Computed values

gas-phase dissociation SiH3(Me-amd)⁻ → SiH2(Me-amd)⁻ + H, Me-amd: N,N'-dimethylacetamidinato by ωB97M-V//ωB97X-D3(BJ) (remark: not checked against measurements; the ion is at best metastable; a dipole-bound anion wouldn't show in this basis) -> dissociation energy at 0 K 1.56 eV
bare Rh(111), Hf atom (in Cl3Hf; bonded to 3 Cl, and to 3 Rh of the surface) of the adsorbed product of the step HfCl4 → HfCl3* + Cl*, coverage 1.01 per nm² by r²SCAN+rVV10 (remark: the product may have lower forms) -> shortest Hf-Cl bond distance 2.33 Å, longest Hf–Cl bond 2.41 Å, length of the shortest bond from hafnium to surface rhodium 2.46 Å, maximum bond length r<sub>max</sub>(Hf–Rh_surf) 2.89 Å, height above the topmost non-hydrogen atom of the adsorbate-free surface 2.2 Å
amorphous InGaZnO_x (In/Ga/Zn molar ratio 5/1/3), O atom (of those within 4 Å) whose 1s level changes most at an O vacancy holding one H (charge -1; with two electrons trapped on metals) by HSE06 on r²SCAN geometries (remark: such values missed their lab check; a learned potential made the glass; most sites may ionize in a larger cell; most sites are probably less stable than at charge +1) -> mean absolute ¹⁷O NQCC (C_Q) of 6 oxygen sites 3.64 MHz, min abs(C_Q) of ¹⁷O over 6 sites 2.41 MHz, greatest magnitude of C_Q = e²qQ/h for ¹⁷O among 6 sites 5.26 MHz, 1σ scatter of absolute ¹⁷O C_Q values over 6 sites 1.27 MHz
LuNiPb (P-62m), r2SCAN structure by GGA-PBEsol -> ρ₀λ product along a (constant mean free path approximation) 47.6 ×10⁻¹⁶ Ω m², c-axis ρ₀λ figure of merit in the constant-mean-free-path approximation 11.0 ×10⁻¹⁶ Ω m², ρλ (constant λ, from direction-averaged σ) 22.5 ×10⁻¹⁶ Ω m²
amorphous InGaZnO4 (cooled at 270 K/ps), O atom (bonded to 1 In and 3 Zn; 2.79 Å from the defect) at an O vacancy holding one H (charge -1; as H on metal; the missing O was bonded to 2 In, 1 Ga and 1 Zn; nearest metals Ga at 1.8 Å, Zn at 1.9 Å, In at 2.3 Å, In at 3.5 Å and In at 3.6 Å) by r²SCAN (remark: not checked against measurements; a learned potential made the glass; metals trap two of the electrons, and in HSE06 such forms are almost never as stable as charge +1; includes a lasting rearrangement of the glass; without the cell's charged background, about 0.2 eV higher per unit of positive charge; with the core hole its sign may differ) -> O 1s binding energy shift without final-state effects, relative to the O average in the defect-free film 0.24 eV, initial-state oxygen 1s core-electron binding energy minus that of the same atom without the defect -0.03 eV
amorphous InGaZnO_x (In/Ga/Zn molar ratio 2/1/2), In atom (bonded to 6 O; 3.09 Å from the defect) at interstitial H (charge -1; as H on metal; nearest metals Zn at 1.7 Å, In at 1.8 Å, In at 2.4 Å, In at 3.1 Å and Zn at 3.6 Å) by LAK on r²SCAN geometries (remark: such values missed their lab check, which had only other elements; a learned potential made the glass; usually not the lowest form at this charge; the sign means little, as η is near 1) -> ¹¹⁵In quadrupole coupling C_Q (eQV_zz/h) 94 MHz
one Bi adatom on free-standing monolayer 1H-MoS<sub>2</sub> with a pore made by emptying the three S columns around one ring, at the transition state for passing through by r²SCAN+rVV10 -> out-of-plane distance from the centre plane of the sheet 0.00 Å, net atomic charge of Bi from Bader analysis -0.57 e, Hirshfeld atomic spin moment, Bi 0.00 μ_B, total spin moment of the cell 1 μ_B, d<sub>min</sub>(Bi–Mo) 2.57 Å, distortion energy of the sheet 3.32 eV
SiC (P6<sub>3</sub>mc), Al interstitial at the Si-core 90° basal Shockley partial dislocation, 4H polytype, Burgers vector 1/3⟨1-100⟩, line along ⟨11-20⟩, glide plane (0001), core structure: glide set, with the double-period reconstruction, one defect per 12.3 Å of line by r²SCAN -> nearest-neighbour distance of Al in the bulk, charge state +3 1.89 Å, Löwdin charge of Al in the bulk, charge state +3 0.89 e
Cu grown pseudomorphically on the clean TaC(100) surface, 3 monolayers by r²SCAN+rVV10 -> WF 4.31 eV, min. distance, first deposited layer to substrate carbon atoms 1.93 Å, QTAIM (Bader) charge per atom of the first layer 0.05 e, abs(m<sub>s</sub>) per atom in the topmost layer, Hirshfeld partitioning 0.00 μ_B, d-band centre of the outermost atomic layer, referenced to the Fermi energy -2.28 eV
cubic GaAs, vacancy on the As sublattice (V<sub>As</sub>), charge -1, atom: As with 4 Ga at 2.44 to 2.49 Å, 4.0 Å from the defect by r²SCAN (remark: the vacancy's electrons may be shared out unevenly) -> ground-state Bader charge of As -0.67 e, Δq<sub>Bader</sub>(As) relative to the pristine bulk 0.00 e
bond scission in CCN* to give CN* and a carbon adatom on the Si-terminated PtSi(011) facet (axes ordered b < a < c) by harmonic transition-state theory on r²SCAN+rVV10//rev-vdW-DF2 (remark: the same calculation in rev-vdW-DF2 missed its lab check on barriers; the surface itself rearranges) -> lg(k<sub>fwd</sub>/s⁻¹) at 200 °C -11.6, lg(k<sub>fwd</sub>/s⁻¹) at 300 °C -7.4, lg(k<sub>fwd</sub>/s⁻¹) at 400 °C -4.4, common logarithm of the rate constant of the back reaction in s⁻¹ per site, at 300 °C and unit coverages 0.4
gaseous MnO(OH)2, name: dihydroxooxomanganese by PBE0-D3(BJ)//ωB97X-D3(BJ) (remark: not checked against measurements; the double hybrid and the other functionals disagree) -> vertical electron affinity (VEA) 1.30 eV